{"compound": "monoclinic hafnium dioxide", "space_group": "P21/c, No. 14", "method": "rev-vdW-DF2", "remark": "not checked against measurements", "harmonic formation enthalpy at 298 K relative to solid Hf and gaseous O2 at 1 bar [eV per atom]": -3.648}